Calculated properties

hexagonal close-packed Ti, +2.4% biaxial strain parallel to (10-10) | HISS (remark: without LO-TO splitting) | highest Γ-point phonon frequency: 191 cm⁻¹
CaZrGeO5 [C2/c], +0.8% biaxial strain parallel to (001) | r²SCAN (remark: without LO-TO splitting) | highest Γ-point phonon frequency: 852 cm⁻¹
Mg2Si2P3Sb [C2] | r²SCAN (remark: without LO-TO splitting) | highest Γ-point phonon frequency: 468 cm⁻¹
TlCaRhI6 [P312] | GGA-PBEsol (remark: without LO-TO splitting) | highest Γ-point phonon frequency: 204 cm⁻¹
AgPS [Pnma], ε_biax = +2.4% in the (001) plane, all other strains zero | r²SCAN (remark: without LO-TO splitting) | highest Γ-point phonon frequency: 506 cm⁻¹
hcp Hf [P6_3/mmc], -0.5% biaxial strain parallel to (10-10) | PET-MAD-S 1.6 (machine-learned potential) (remark: without LO-TO splitting) | highest Γ-point phonon frequency: 115 cm⁻¹
Mg2AlTaO6 [Fm-3m] | SevenNet-0 (machine-learned potential) (remark: without LO-TO splitting) | highest Γ-point phonon frequency: 992 cm⁻¹
WO2 [Fm-3m], +1% biaxial strain parallel to (001) | GGA-PBEsol (remark: without LO-TO splitting) | highest Γ-point phonon frequency: 579 cm⁻¹
SrMgAg2Zn2 [P-3m1] | GGA-PBEsol (remark: without LO-TO splitting) | highest Γ-point phonon frequency: 215 cm⁻¹
Mg2Hg2Se3Te [P3m1], +1% biaxial strain parallel to (0001) | SevenNet-l3i5+D3(BJ) (machine-learned potential) (remark: without LO-TO splitting) | highest Γ-point phonon frequency: 287 cm⁻¹
Ga6P4AsSb [P3m1] | PET-OMAD-S (machine-learned potential) (remark: without LO-TO splitting) | highest Γ-point phonon frequency: 360 cm⁻¹
Ag2Sb [Fm-3m] | MACE-MPA-0 (machine-learned potential) (remark: without LO-TO splitting) | highest Γ-point phonon frequency: 118 cm⁻¹